First-principles data

MgHf(BO3)2 [R-3] by HSE06 -> theoretical band gap 6.80 eV
TiRuGe [Pnma], interstitial O atom by r²SCAN -> binding energy of one added O atom 2.18 eV, volume that one added O atom takes up 7.5 Å³, change of the cell's net moment with one O atom added 0.00 μB